AlN (P-6m2) was studied in PET-MAD-S 1.6 (machine-learned potential), where its ΔE relative to the B1 phase equals 597.5 meV per atom. Within PBEsol, Cd7 S5 Se2 (R3m, rhombohedral) is found to have an effective mass of electrons of 0.09 m_0. Within PET-OMAD-S (machine-learned potential), Hf1 N2 Zr1 (C2/m, monoclinic) (+2% uniaxial strain along [100]) is found to have a cell volume per atom of 11.7 Å^3/atom. Within PBE, Pb2HfZrO6 (R3m) is found to have an effective mass of electrons of 0.36 m_0. In1 N2 Sc1 (P3m1, trigonal) was studied in revPBE, where its effective mass of electrons equals 0.21 m_0. Within PBEsol, Co1 Fe6 Pd1 (Amm2, orthorhombic) (on the lattice of Fe6CoNi) is found to have a mean distance to the closest neighbouring atom of 2.401 angstrom and a mean distance between the palladium site and the 8 closest atoms of 2.458 angstrom. Within PBEsol, Ag1 Cl1 I1 Na1 (P4/mmm, tetragonal) is found to have an E$_{f}$ of -1.00 eV per atom. Within PBE, O6 Sn1 Sr2 Zr1 (P4/mmm, tetragonal) is found to have a crystallographic density D$_{x}$ of 5.614 g/cm³, a mean distance to the closest neighbouring atom of 2.231 angstrom, a lattice parameter a of 4.156 angstrom, a cell length c of 8.243 angstrom and a mean distance between the tin site and the 6 closest atoms of 2.065 angstrom. A sheet of Hf1 S4 Sn1 was studied in PBEsol, where its mean distance to the closest neighbouring atom equals 2.538 angstrom, its thickness excluding van der Waals radii equals 2.921 angstrom, its lattice parameter a equals 3.613 angstrom, its lattice parameter b equals 6.342 angstrom and its mean distance between the hafnium site and the 6 closest atoms equals 2.546 angstrom. Mo3Ru3Al5 (Cm) (-1.2% biaxial strain in the (001) plane) was studied in PBE, where its DOS near E$_{F}$ (about ±0.4 eV) equals 0.718 states/eV per atom. LaGdV2O6 (P4/mmm) was studied in HSE03 (remark: not the ground state), where its theoretical band gap E$_{g}$ equals 0.00 eV. tetragonal barium metatitanate (at 2.5 GPa) was studied in PET-OMat-S (machine-learned potential), where its minimum optical phonon frequency ω$_{min}$ at the Γ point (imaginary modes negative) equals -138.5 cm^-1. C3 Hf1 Ta2 (Immm, orthorhombic) (+2.25% biaxial strain in the (001) plane) was studied in PBEsol, where its DOS near E$_{F}$ (about ±0.2 eV) equals 0.270 states/eV per atom, its strain energy equals 22.93 meV per atom and its average in-plane stress (tensile positive) equals 13.85 GPa. Within PBEsol, SnGeSi2O8 (Pmmm) is found to have a theoretical minimum direct energy gap of 2.107 eV. monoclinic zinc tungsten oxide (+0.5% biaxial strain in the (001) plane) was studied in PBEsol, where its hole conductivity effective mass (directional harmonic mean) equals 2.071 m_0. Within PBE+D3(BJ), Bi2 S1 (P$\bar{3}$m1, trigonal) is found to have a cell volume per atom of 28.5 Å^3/atom. Within PBE, tungsten(IV) oxide (Cmcm, orthorhombic) is found to have a DOS near E$_{F}$ (about ±0.4 eV) of 0.867 states/eV per atom. Within GLLB-SC, Cd5 S4 Se1 (Cm, monoclinic) is found to have a theoretical minimum direct energy gap of 2.001 eV. Ca2ZrRuO6 (Fm-3m) was studied in SevenNet-0 (machine-learned potential), where its minimum optical phonon frequency ω$_{min}$ at the Γ point (imaginary modes negative) equals -230.8 cm^-1. Nb3 O8 Ta1 (C2/m, monoclinic) (at 10 GPa) was studied in PBEsol, where its cell volume per atom equals 11.2 Å^3/atom. SnPbO2 (Pmn21) was studied in LDA (remark: doubtful: it includes the strain energy of another functional's geometry), where its E$_{f}$ equals -1.33 eV per atom. Fe1 Mn1 Pd2 (P4/mmm, tetragonal) (on the lattice of MnFeNi2) was studied in PBE, where its spin polarisation in the vicinity of the Fermi level equals 34.10 % and its max. atomic spin moment m$_{s}$ equals 2.535 μ_B. Within PBE, Ge1 O6 Si2 (C222, orthorhombic) (-1.5% biaxial strain in the (001) plane) is found to have a maximum distance from O to its first-shell neighbors of 1.741 angstrom and a lattice strain perpendicular to the (001) planes of 1.831 %. Within r²SCAN+SOC, MnP-type WP (Pnma) is found to have a DOS near E$_{F}$ (about ±0.2 eV) of 0.382 states/eV per atom.